DFT results

According to r²SCAN, KBrF4 (space group I4/mcm, No. 140) has a mean Bader basin volume (K) of 19.1 Å³, a mean Bader basin volume (Br) of 17.8 Å³ and a mean Bader basin volume (F) of 16.2 Å³.
According to r²SCAN, V4SiSe4S4 (space group F-43m) has a mean Bader basin volume (V) of 9.8 Å³, a mean Bader basin volume (Si) of 9.6 Å³, a mean Bader basin volume (Se) of 27.0 Å³ and a mean Bader basin volume (S) of 24.7 Å³.
According to r²SCAN, AcCuZnP2 (space group P3m1) has a mean Bader basin volume (Ac) of 24.1 Å³, a mean Bader basin volume (Cu) of 14.8 Å³, a mean Bader basin volume (Zn) of 14.2 Å³ and a mean Bader basin volume (P) of 24.8 Å³.
According to r²SCAN, FeSbAs (space group P21/c) has a mean Bader basin volume (Fe) of 12.1 Å³, a mean Bader basin volume (Sb) of 23.0 Å³ and a mean Bader basin volume (As) of 20.2 Å³.